{"formula": "gas-phase ion-pair formation e⁻ + CrO2(OEt)2 → CrO2(OEt)⁻ + OEt⁺ (rearranged) + e⁻", "xc": "B2GP-PLYP-D3(BJ)//ωB97X-D3(BJ)", "remark": "not checked against measurements; the double hybrid and the other functionals disagree", "thermodynamic energy threshold E_thr at 0 K [eV]": 8.52}
{"formula": "the gas-phase dissociative electron attachment e⁻ + BMe2(CH2Ph) → BMe2⁻ + CH2Ph", "xc": "ωB97M-V//ωB97X-D3(BJ)", "remark": "not checked against measurements", "thermodynamic energy threshold E_thr at 0 K [eV]": 3.92}
{"formula": "electron-impact cracking of Mn(NH₂)(CO)₃ gas to Mn(NH₂)(CO)₂⁺ + CO + 2e⁻", "xc": "ωB97M-V//ωB97X-D3(BJ)", "remark": "not checked against measurements; unsure, as CCSD(T) disagrees", "thermodynamic energy threshold E_thr at 0 K [eV]": 7.22}
{"formula": "the gas-phase dissociative electron attachment e⁻ + MnCp(CO)2(OH2) → Mn(CO)2(OH2) + Cp⁻", "xc": "r²SCAN-D4//ωB97X-D3(BJ)", "remark": "not checked against measurements; the double hybrid and the other functionals disagree", "thermodynamic energy threshold E_thr at 0 K [eV]": 2.37}
{"formula": "gas-phase dissociative electron attachment e⁻ + Zr(OMe)3(OSiMe3) → Zr(OMe)2(OSiMe3) + OCH3⁻", "xc": "ωB97M-V//ωB97X-D3(BJ)", "remark": "not checked against measurements", "thermodynamic energy threshold E_thr at 0 K [eV]": 3.40}
{"formula": "gas-phase dissociative electron attachment e⁻ + IrCp(NCMe) → Ir(NCMe)⁻ (rearranged) + Cp", "case": "NCMe: acetonitrile", "xc": "ωB97M-V//ωB97X-D3(BJ)", "remark": "not checked against measurements; a ground state's spin is unsure", "thermodynamic energy threshold E_thr at 0 K [eV]": 3.68}
{"formula": "gas-phase dissociative electron attachment e⁻ + Co(NH2)(iPr-amd) → Co(NH2) + iPr-amd⁻", "case": "iPr-amd: N,N'-diisopropylacetamidinato", "xc": "r²SCAN-D4//ωB97X-D3(BJ)", "remark": "not checked against measurements", "thermodynamic energy threshold E_thr at 0 K [eV]": 2.10}
{"formula": "gas-phase dissociative ionization e⁻ + Zr(OMe)3(OSiMe3) → Zr(OMe)2(OSiMe3) + OCH3⁺ (rearranged) + 2 e⁻", "xc": "ωB97M-V//ωB97X-D3(BJ)", "remark": "not checked against measurements", "thermodynamic energy threshold E_thr at 0 K [eV]": 12.03}